First-principles data

r²SCAN shifted to the HSE06 gap predicts that bismuth copper oxytelluride in P4/nmm has a refractive index perpendicular to the c axis at 589 nm of 4.09 and a n$_{c}$(589 nm) of 4.25.

r²SCAN shifted to the HSE06 gap predicts that Sc$_{2}$O$_{2}$Se in Fddd has a refractive index n$_{a}$ at 589 nm of 2.52, a real part of the refractive index for E ∥ b at 589 nm of 2.64 and a n$_{c}$(589 nm) of 2.75.

r²SCAN+rVV10 shifted to the HSE06 gap predicts that RbCaCdBr$_{5}$ in C2/c has a n (λ = 589 nm, E at 10° to a) of 1.76, a real part of the refractive index for E ∥ b at 589 nm of 1.77 and a n (λ = 589 nm, E at 12° to c) of 1.80.

r²SCAN shifted to the HSE06 gap gives K$_{3}$Er$_{2}$TmO$_{6}$ in C2/m a RI (λ = 589 nm, ⊥ ab plane) of 1.78, a refractive index n$_{a}$ at 589 nm of 1.85 and a real part of the refractive index for E ∥ b at 589 nm of 1.85.

r²SCAN+rVV10 shifted to the HSE06 gap predicts that RbNdSeS in R3m has a refractive index perpendicular to the c axis at 589 nm of 2.40 and a n$_{c}$(589 nm) of 2.25.

r²SCAN+rVV10 shifted to the HSE06 gap gives RbAgZrBr$_{6}$ in P$\bar{3}$1c a refractive index perpendicular to the c axis at 589 nm of 1.98 and a n$_{c}$(589 nm) of 1.92.

r²SCAN+U shifted to the HSE06 gap predicts that SrW$_{2}$O$_{6}$ in C2/m has a n (λ = 589 nm, E at 14° to c) of 2.00, a real part of the refractive index for E ∥ b at 589 nm of 2.54 and a n (λ = 589 nm, E at 16° to a) of 2.98.

r²SCAN shifted to the HSE06 gap+SOC predicts that Rb$_{3}$Bi$_{3}$ZrS$_{8}$ in R$\bar{3}$m has a refractive index perpendicular to the c axis at 589 nm of 3.54 and a n$_{c}$(589 nm) of 2.67.

r²SCAN+rVV10 shifted to the HSE06 gap gives C$_{7}$H$_{5}$N$_{3}$O$_{6}$ in P$\bar{1}$ a n(589 nm) at 20° from the b axis of 1.68, a n (λ = 589 nm, E at 23° to a) of 1.97 and a n (λ = 589 nm, E at 51° to c) of 2.05.

r²SCAN shifted to the HSE06 gap+SOC predicts that Sr$_{2}$MgPuO$_{6}$ in P2$_{1}$/c has a real part of the refractive index for E ∥ b at 589 nm of 1.98, a n (λ = 589 nm, E at 12° to c) of 1.98 and a n (λ = 589 nm, E at 23° to a) of 1.99.

r²SCAN+rVV10 shifted to the HSE06 gap gives HgZnTe2 in Pna21 a refractive index n$_{a}$ at 589 nm of 3.30, a real part of the refractive index for E ∥ b at 589 nm of 3.37 and a n$_{c}$(589 nm) of 3.36.

r²SCAN shifted to the HSE06 gap predicts that Tl$_{3}$Cu$_{2}$O$_{4}$ in C2/c has a n (λ = 589 nm, E at 29° to a) of 2.75, a real part of the refractive index for E ∥ b at 589 nm of 2.96 and a n (λ = 589 nm, E at 10° to c) of 3.45.

r²SCAN shifted to the HSE06 gap predicts that SrZr(PO$_{4}$)$_{2}$ in P$\bar{3}$m1 has a refractive index perpendicular to the c axis at 589 nm of 1.69 and a n$_{c}$(589 nm) of 1.73.

r²SCAN+rVV10 shifted to the HSE06 gap gives CsLiUP2S8 in R-3c a refractive index perpendicular to the c axis at 589 nm of 2.20 and a n$_{c}$(589 nm) of 2.28.

r²SCAN+rVV10 shifted to the HSE06 gap gives Cs$_{2}$ZnCrS$_{4}$ in Fddd a refractive index n$_{a}$ at 589 nm of 2.40, a real part of the refractive index for E ∥ b at 589 nm of 2.22 and a n$_{c}$(589 nm) of 2.20.

r²SCAN+rVV10 shifted to the HSE06 gap predicts that CsKMg$_{2}$As$_{2}$ in P4mm has a refractive index perpendicular to the c axis at 589 nm of 2.96 and a n$_{c}$(589 nm) of 2.89.